(210) B2 PdCu surface (Pm-3m) by r2SCAN → vacuum work function 4.8 eV
VRh3 (Pm-3m), (110) surface by r2SCAN → vacuum work function 4.3 eV
(110) ThTc3C surface (Pm-3m) by r²SCAN+rVV10 → vacuum work function 3.9 eV
(101) Nb5AlSb2 surface (I4/mcm) by r²SCAN+rVV10 → vacuum work function 4.2 eV
(010) YWB4 surface (Cmmm) by r²SCAN+rVV10 → vacuum work function 3.5 eV
(11-20) KGa5SnP6 surface (R3m) by r2SCAN → vacuum work function 4.5 eV
(210) Sc2BiTe surface (Pbcm) by r²SCAN+rVV10 → vacuum work function 4.2 eV
(11-20) GeTe2 surface (P-3m1) by PBEsol → vacuum work function 4.5 eV
(10-12) Sc4AsSe3 surface (P6_3/mmc) by r2SCAN → vacuum work function 3.2 eV
(110) MnAlSi surface (I4mm), NSP calculation by r2SCAN → vacuum work function 4.3 eV
(10-10) CoGa surface (P-31m) by r2SCAN → vacuum work function 4.6 eV
(010) FeSi3 surface (P2_1/m), NSP calculation by r2SCAN → vacuum work function 4.8 eV
(110) KBaNb2O6 surface (Fm-3m) by r2SCAN → vacuum work function 3.3 eV
(221) Pt5Ga3 surface (Cmmm) by r2SCAN → vacuum work function 5.1 eV
(30-31) D019 Ti3In surface (P6_3/mmc) by r2SCAN → vacuum work function 4.2 eV
ScPd5As (P4/mmm), (112) surface by r2SCAN → vacuum work function 4.7 eV
Ta3Tc (P4/mmm), (110) surface by r2SCAN → vacuum work function 4.7 eV
(110) Mg2ZnGa surface (I4/mcm) by r2SCAN → vacuum work function 4.1 eV
CrTc2C2 (P63/mmc), (20-21) surface, no spin by PBEsol → vacuum work function 4.9 eV
TaNb6Al (Pm-3), (201) surface by r2SCAN → vacuum work function 4.2 eV
Mo2CH (R-3m), (10-14) surface by r2SCAN → vacuum work function 4.1 eV
(111) Zr9S surface (Fddd) by r2SCAN → vacuum work function 3.5 eV
(10-14) ordered Hf0.5Zr0.5C surface (R-3m) by r2SCAN → vacuum work function 4.1 eV
(100) DyS surface (Fm-3m) by r2SCAN → vacuum work function 2.3 eV
(10-11) Tb2Fe3Al surface (P6_3/mmc) by r2SCAN → vacuum work function 3.0 eV
(210) Ta5As4 surface (I4/m) by r2SCAN → vacuum work function 3.9 eV
(01-15) Ta2NiBe3 surface (R-3m) by r2SCAN → vacuum work function 4.3 eV
(010) YTcRu surface (Cmcm) by r2SCAN → vacuum work function 3.0 eV
(11-20) ThNb3O6 surface (P6_322) by r2SCAN → vacuum work function 3.4 eV
(0001) ordered Hf0.5Zr0.5 surface (R-3m) by r²SCAN+D4 → vacuum work function 4.4 eV
(10-1) HfTi2Nb4Mo surface (C2/m) by r2SCAN → vacuum work function 4.1 eV
(110) Bi2Sb surface (I4/mmm) by r²SCAN+rVV10 → vacuum work function 4.1 eV